Computed values

crystal & case & method & remark & result \\
\hline
amorphous In-Ga-Zn-O (In:Ga:Zn = 3:1:1) & O atom (bonded to 2 In and 1 Ga at 1.83 to 2.12 Å), non-defective cell, melt-quench realization 3 & LAK on r2SCAN geometries & such values missed their lab check; a learned potential made the glass & ¹⁷O quadrupolar coupling constant C_Q 4.06 MHz \\
amorphous In-Ga-Zn-O (In:Ga:Zn = 4:1:1) & O atom (bonded to 2 In and 1 Ga; 2.07 Å from the defect) at an O vacancy (charge +2; the missing O was bonded to 3 In and 1 Ga; nearest metals Ga at 2.1 Å, In at 2.5 Å, In at 2.5 Å, In at 2.6 Å and Zn at 2.8 Å) & r2SCAN & such values missed their lab check; a learned potential made the glass & ¹⁷O quadrupolar coupling constant C_Q 3.94 MHz; η$_Q$ 0.80 \\
amorphous In-Ga-Zn oxide (In:Ga:Zn = 3:1:2) & O atom (bonded to 3 In at 2.02 to 2.14 Å), defect-free, quenched sample 4 & r2SCAN & such values missed their lab check; a learned potential made the glass & ¹⁷O quadrupolar coupling constant C_Q 5.79 MHz; η$_Q$ 0.08 \\
amorphous InGaZnO$_4$ (a-InGaZnO$_4$) & O atom (of a hydroxyl; neighbours Zn at 1.93 Å (which has 4 O), In at 2.13 Å (6 O), Zn at 2.17 Å (5 O); H at 0.979 Å; 0.98 Å from the defect) at interstitial H (charge +1; as a hydroxyl; nearest metals Zn at 2.2 Å, Zn at 2.4 Å, In at 2.5 Å, Ga at 2.7 Å and Ga at 2.8 Å) & r2SCAN & such values missed their lab check; a learned potential made the glass & ¹⁷O quadrupolar coupling constant C_Q -4.66 MHz; η$_Q$ 0.58 \\
amorphous In-Ga-Zn-O (In:Ga:Zn = 2:1:1) & O atom (bonded to 2 In and 1 Ga; 3.70 Å from the defect) at interstitial H (charge +1; as a hydroxyl; nearest metals Ga at 2.4 Å, In at 2.7 Å, In at 2.8 Å, Ga at 2.9 Å and Zn at 3.0 Å) & HSE06 on r2SCAN geometries & such values missed their lab check; a learned potential made the glass & ¹⁷O quadrupolar coupling constant C_Q 5.40 MHz \\
amorphous In-Zn oxide (In:Zn = 5:1) & O atom (bonded to 4 In; 3.22 Å from the defect) at interstitial H (charge -1; as a hydroxyl; nearest metals Zn at 2.5 Å, In at 2.6 Å, In at 2.8 Å, In at 2.9 Å and In at 2.9 Å) & HSE06 on r2SCAN geometries & such values missed their lab check; a learned potential made the glass; it may ionize in a larger cell; metals trap two of the electrons, and in HSE06 such forms are almost never as stable as charge +1; includes a lasting rearrangement of the glass & ¹⁷O quadrupolar coupling constant C_Q 3.00 MHz \\
amorphous ternary oxide containing indium and gallium in a mole ratio of 1 to 1 & O atom (bonded to 2 Ga; 3.69 Å from the defect) at an O vacancy (charge 0; the missing O was bonded to 3 In; nearest metals In at 1.8 Å, In at 2.0 Å, In at 2.0 Å, Ga at 3.2 Å and In at 3.6 Å) & HSE06 on r2SCAN geometries & such values missed their lab check; a learned potential made the glass & ¹⁷O quadrupolar coupling constant C_Q -5.82 MHz \\
amorphous ternary oxide containing gallium and zinc in a mole ratio of 1 to 2 & O atom (bonded to 1 Ga and 3 Zn; 3.22 Å from the defect) at interstitial H (charge +1; as a hydroxyl; nearest metals Ga at 2.4 Å, Zn at 2.5 Å, Zn at 2.6 Å, Ga at 2.8 Å and Zn at 3.1 Å) & LAK on r2SCAN geometries & such values missed their lab check; a learned potential made the glass & ¹⁷O quadrupolar coupling constant C_Q 2.21 MHz \\
amorphous In-Ga-Zn-O (In:Ga:Zn = 2:2:1) & O atom (bonded to 1 In, 2 Ga and 1 Zn; 3.85 Å from the defect) at interstitial H (charge +1; as a hydroxyl; nearest metals Zn at 2.5 Å, Zn at 2.6 Å, Ga at 2.7 Å, In at 2.7 Å and In at 2.9 Å) & HSE06 on r2SCAN geometries & such values missed their lab check; a learned potential made the glass & ¹⁷O quadrupolar coupling constant C_Q 1.29 MHz \\
amorphous In-Ga-Zn-O (In:Ga:Zn = 1:3:2) & O atom (bonded to 2 Ga and 2 Zn; 2.07 Å from the defect) at interstitial H (charge +1; as a hydroxyl; nearest metals Zn at 2.4 Å, Zn at 2.5 Å, Ga at 2.6 Å, Zn at 2.7 Å and In at 2.7 Å) & LAK on r2SCAN geometries & such values missed their lab check; a learned potential made the glass & ¹⁷O quadrupolar coupling constant C_Q 3.02 MHz \\
amorphous In-Ga-Zn-O (In:Ga:Zn = 5:1:6) & O atom (bonded to 2 In and 1 Ga; 3.99 Å from the defect) at an O vacancy holding two H (charge 0; as two H on metals; the missing O was bonded to 1 In and 3 Zn; nearest metals Zn at 1.9 Å, Zn at 1.9 Å, In at 2.1 Å, Zn at 2.2 Å and In at 3.6 Å) & HSE06 on r2SCAN geometries & such values missed their lab check; a learned potential made the glass & ¹⁷O quadrupolar coupling constant C_Q 2.80 MHz \\
amorphous In-Ga-Zn-O (In:Ga:Zn = 4:2:3) & O atom (bonded to 1 In, 2 Ga and 1 Zn; 2.89 Å from the defect) at an O vacancy (charge +2; the missing O was bonded to 2 In, 1 Ga and 1 Zn; nearest metals Ga at 2.1 Å, In at 2.4 Å, In at 2.5 Å, Zn at 2.7 Å and In at 3.0 Å) & HSE06 on r2SCAN geometries & such values missed their lab check; a learned potential made the glass & ¹⁷O quadrupolar coupling constant C_Q -1.96 MHz \\
amorphous ternary oxide containing indium and gallium in a mole ratio of 3 to 1 & O atom (bonded to 4 In; 3.61 Å from the defect) at interstitial H (charge -1; as H on metal; nearest metals In at 1.8 Å, In at 2.0 Å, Ga at 3.3 Å, Ga at 3.4 Å and Ga at 3.5 Å) & r2SCAN & such values missed their lab check; a learned potential made the glass; usually not the lowest form at this charge; includes a lasting rearrangement of the glass & ¹⁷O quadrupolar coupling constant C_Q 1.84 MHz; η$_Q$ 0.15 \\
amorphous In-Zn oxide (In:Zn = 2:1) & O atom (bonded to 3 In and 1 Zn at 2.06 to 2.17 Å), defect-free, quenched sample 1 & HSE06 on r2SCAN geometries & such values missed their lab check; a learned potential made the glass & ¹⁷O quadrupolar coupling constant C_Q 1.01 MHz \\
amorphous In-Ga-Zn oxide (In:Ga:Zn = 1:1:4) & O atom (bonded to 2 In, 1 Ga and 1 Zn; 3.95 Å from the defect) at interstitial H (charge -1; as H on metal; nearest metals Zn at 1.7 Å, In at 1.8 Å, Zn at 2.6 Å, Ga at 3.2 Å and Zn at 3.2 Å) & LAK on r2SCAN geometries & such values missed their lab check; a learned potential made the glass; usually not the lowest form at this charge & ¹⁷O quadrupolar coupling constant C_Q -2.13 MHz \\
amorphous In-Ga-Zn-O (In:Ga:Zn = 5:1:3) & O atom (bonded to 2 In and 2 Zn; 3.61 Å from the defect) at an O vacancy holding two H (charge +2; as one H on metal and a hydroxyl; the missing O was bonded to 3 In and 1 Zn; nearest metals In at 2.0 Å, In at 2.5 Å, In at 2.6 Å, Zn at 2.6 Å and In at 3.6 Å) & r2SCAN & such values missed their lab check; a learned potential made the glass & ¹⁷O quadrupolar coupling constant C_Q 2.56 MHz; η$_Q$ 0.43 \\